DFT results

TiAu2(001) in I4/mmm, no. 139, 8.5 Å thick film; PBEsol; nearest-neighbor distance averaged over all atoms: 2.773 Å; slab thickness between the outermost nuclei: 7.017 Å; shortest interatomic distance: 2.765 Å
FeNiB in Fmmm; PBEsol; mean atomic volume: 9 Å³ per atom
rhombohedral MoS2; LDA; CBM effective mass: 0.61 m₀; vs expt.: MoS2 (P63/mmc): electron mass 0.85 m_e (approximate, electron-doped surface layer, density of order 1e13 cm-2, ARPES)
HfTi2N3 in Immm, no. 71, C_{N} (site 1 of 2), x_C = 16.7%; LDA; density of states N(E) averaged over approximately E_F ± 0.4 eV: 0.367 states/eV per atom
Ta3Hf2MnSb2 in Pm; SevenNet-l3i5 (machine-learned potential); G_VRH: 45.59 GPa; Hill-averaged Young's modulus: 124.5 GPa; highest Gamma-point phonon wavenumber of the calculated cell: 189.7 cm^-1; mixing energy relative to Ta3Mn3Sb2 and Ta3Hf3Sb2 in the Pmm2 structure: -16.62 meV per atom
In2AlAs3 in I-4m2; LDA; calculated E_gap: 0.0 eV
CoCuTe4 in P21/c, (001) surface, 12.7 Å film; PBE (remark: doubtful: it includes the strain energy of another functional's geometry); surface formation energy: 0.3 J/m²
Sr2HfO4 in Pbam, no. 55; PET-OMAD-S (machine-learned potential); mean atomic volume: 15 Å³ per atom
GaAlO3(11-20) in R3c, no. 161, 9.8 Å thick film; HSE06@PBE; electron affinity: 4.4 eV
ordered Ge0.875Si0.125 in R3, no. 146, Sb_{Ge} (site 2 of 3), 1 of 28 replaced; PBEsol; a-axis length: 9.810 Å; unit-cell parameter c: 6.018 Å; mean dopant-site bond length (CN = 4): 2.657 Å; change in cell volume per atom: 1.667 %
AlAs, (110)-oriented slab, ca. 10 Å thick, outermost arsenic exchanged for antimony; PBE; VBM depth below vacuum: 4.7 eV
Fe4Co in R-3m, no. 166; PBE (remark: doubtful); density of states N(E) averaged over approximately E_F ± 0.2 eV: 1.626 states/eV per atom
Ga2Al2PSb3 in P-4m2, neutral Sb vacancy (next to 2 Al and 2 Ga), 32-atom cell; PBEsol; mean outward relaxation of the nearest neighbours around the defect: -0.315 Å; max. displacement of host atoms: 0.531 Å
ordered Mo0.25W0.75S2 in R3m, no. 160, nanosheet, 2 layers thick; r²SCAN+D3(BJ); CBM effective mass: 0.36 m₀
BiSbTe3 in R3m, no. 160, nanosheet, 2 layers thick; r²SCAN+rVV10 (remark: doubtful); VBM depth below vacuum: 5.1 eV
ordered Ti0.5Zr0.5O2 in I-4m2, no. 119; PBEsol; ⟨ε_∞⟩: 5.604; directionally averaged long-wavelength refractive index: 2.367; birefringence Δn (n_e − n_o): -0.154; vs expt.: Ti0.5Zr0.5O2 (Pbcn): refractive index 2.2 (film, at 500 nm)
PtPdSi2(010) in Pmn21, no. 31, 5.5 Å thick film; vdW-DF; surface formation energy: 1.4 J/m²
MgHg2S2Se in P3m1, (11-20) surface, 4.2 Å film; HSE06; electron affinity: 3.3 eV
hexagonal WSi2(0001) in P6422, no. 181, 4.4 Å thick film; PBE; nearest-neighbor distance averaged over all atoms: 2.547 Å; slab thickness between the outermost nuclei: 2.421 Å; shortest interatomic distance: 2.547 Å
Ru2Co3Si5 in P4/mmm, no. 123, Ga_{Co} (14-fold site), 1 of 12 replaced; r²SCAN+rVV10; density of states N(E) averaged over approximately E_F ± 0.4 eV: 0.426 states/eV per atom
anti-NiAs-type NbN(10-10), 5.2 Å thick film; PBE; density of states N(E) averaged over approximately E_F ± 0.2 eV: 0.779 states/eV per atom
CoNiSi4(11-20) in R-3m, no. 166, 5.7 Å thick film; PBE; nearest-neighbor distance averaged over all atoms: 2.313 Å; slab thickness between the outermost nuclei: 3.876 Å; shortest interatomic distance: 2.296 Å
AgAl5 in C2/m, no. 12, In_{Al} (next to 2 Ag and 10 Al), 1 of 30 replaced; r2SCAN; density of states N(E) averaged over approximately E_F ± 0.4 eV: 0.335 states/eV per atom
chalcopyrite BeSnAs2 in I-42d; r2SCAN; a-axis length: 5.619 Å; unit-cell parameter c: 11.27 Å